Simulation summary

Q: What does r2SCAN give for Zn3V2O8 (trizinc divanadate) in No. 166?
A: The shear modulus of elasticity is 53 GPa and the Young's modulus is 141 GPa.

Task: estimate the r2SCAN result for Al4Si3N8 in P3m1.
Answer: volume per atom 10.4 Å³ per atom

Q: What does r2SCAN give for BaCo2Al9 in No. 191?
A: The ρ is 3.89 g/cm3, the energy above the convex hull of competing phases is -61 meV atom⁻¹, the cohesive energy per atom is 4.07 eV atom⁻¹ and the DOS at the Fermi level is 0.13 per eV per atom.

Q: What does r2SCANh give for Sm8Si4O14Te5Se in No. 141?
A: The ρ is 6.78 g/cm3.

Task: estimate the r2SCAN result for FeNi5 in No. 65.
Answer: largest local moment 3.14 Bohr magnetons, volume magnetization μ0M 1.20 T, magnitude of the spin polarization at the Fermi level 55 % and E(lowest non-FM order) − E(FM) 56 meV per magnetic atom

Task: estimate the r2SCAN+rVV10 result for BiSnTe in No. 164.
Answer: volume per atom 33.8 Å³ per atom

Q: What does Boltzmann equation in r2SCAN give for KMgAlAs2 in No. 14?
A: The proportion of κL due to wave-like phonon tunnelling at room temperature (Boltzmann equation, r2SCAN) is 4.91 %, the maximum-to-minimum directional phonon thermal conductivity ratio at room temperature from the r²SCAN functional is 2.9, the smallest principal value of the lattice thermal conductivity tensor at room temperature calculated with the r²SCAN functional is 1.90 W/m-K, the r2SCAN average phonon linewidth-to-frequency ratio at room temperature is 1.1 % and the direction-averaged lattice contribution to the thermal conductivity at room temperature from Boltzmann transport theory at the r2SCAN level is 4.16 W/m-K.

Q: What does r2SCAN give for the (211) facet of Co8Sn in No. 139?
A: The surface energy γ is 1.97 J/m^2.

Task: estimate the r2SCAN result for Ca2NiCoN2 in P42/mnm.
Answer: largest local moment 1.22 Bohr magnetons, volume magnetization μ0M 0.13 T, magnitude of the spin polarization at the Fermi level 99 % and E(lowest non-FM order) − E(FM) 16.6 meV per magnetic atom

Task: estimate the BSE on r2SCAN result for Zn2TeS in Cm.
Answer: linear dichroism at the S 1s absorption edge 0.12 Mb and E_CBM − E_peak for the first S K-edge XANES peak (BSE) -2.3 eV

Q: What does r2SCAN give for LiBiTe2O8 in No. 15?
A: The volume per atom is 12.0 Å³ per atom.

Task: estimate the r2SCAN result for Sr7LaPt2 in C2.
Answer: ΔEf -0.47 eV atom⁻¹

Q: What does r2SCAN give for ZrBi3N in P2/m?
A: The total magnetic moment per atom is 0.00 μB per atom.

Task: estimate the r2SCAN+rVV10 result for Zn2SnS2Cl4 in P-4m2.
Answer: volume per atom 24.6 Å³ per atom

Task: estimate the AMSET without the carriers' screening of phonons (r2SCAN's bands fitted to HSE06's, with spin-orbit coupling) result for SnGeSeS in Pmc21.
Answer: μe (AMSET, 900 K) 20 cm2/V·s, AMSET-calculated power factor (PF) at 900 K, maximised over electron concentration 21.2 μW/(cm K²), AMSET-predicted Seebeck coefficient α at 900 K for 10¹⁹ cm⁻³ electron doping -407 uV/K, maximum n-type thermoelectric figure of merit at 900 K for an assumed κL 0.85, AMSET electron mobility along the second-best axis at 900 K 21 cm2/V·s and inverse electron lifetime due to polar phonons in the impurity-free crystal at 900 K 169.3 per ps

Task: estimate the r2SCAN result for NaSrCdAlS4 in No. 7.
Answer: maximum electromechanical coupling coefficient k_t² 15.1 %, maximum longitudinal piezoelectric strain coefficient 31.1 pC/N, e33,max 0.97 C/m2, highest e31,f of a substrate-clamped film 1.23 C/m2, highest longitudinal piezoelectric g constant 221.4 mV m/N and maximum energy harvesting figure of merit e31,f²/ε 12.5 GPa

Task: estimate the r2SCAN result for Ra2HgSn in No. 38.
Answer: ρ 7.53 g/cm3, energy above the convex hull of competing phases 69 meV atom⁻¹, cohesive energy per atom 2.23 eV atom⁻¹ and DOS at the Fermi level 0.65 per eV per atom

Task: estimate the r2SCAN result for Cu2BN in No. 160.
Answer: bulk modulus 82 GPa

Task: estimate the Meep, on r2SCAN+rVV10 with the gap of HSE06 result for As2O2S in No. 1.
Answer: wire grid polarizer contrast ratio at 193 nm 40.6 dB and wire grid polarizer transmission (193 nm) 26 %

Task: estimate the r2SCAN+rVV10 result for HgCd2BeTe4 in No. 121.
Answer: shear modulus of elasticity 18 GPa and Young's modulus 48 GPa

Q: What does r2SCAN give for Hf2BeB3 in P-6m2?
A: The ρ is 10.50 g/cm3, the energy above the convex hull of competing phases is 43 meV atom⁻¹, the cohesive energy per atom is 6.69 eV atom⁻¹ and the DOS at the Fermi level is 0.23 per eV per atom.

Task: estimate the r2SCAN, for the best-conducting or the mean polarisation result for Na2CrO2 in No. 164.
Answer: ħω at interband Im ε = 1 (best-conducting or mean polarization) 0.60 eV and lowest plasmon energy ħω_p (highest-conductivity or averaged polarization) 2.25 eV

Task: estimate the r2SCAN result for Pd3PtZn4 in No. 139.
Answer: ΔEf -0.61 eV atom⁻¹

Q: What does r2SCAN give for pyrochlore Y2Hf2O7 in Fd-3m?
A: The shear modulus of elasticity is 103 GPa and the Young's modulus is 260 GPa.